O vacancy near the interface of nitrided SiO2 on 4H-SiC(11-20), distance to interface 1 = 2.6 Å, in a-SiO2, Si coordination number 2
functional: HISS
remark: one site in one model; shallow levels aren't counted
stable charge across the gap of 4H-SiC: 0.00 e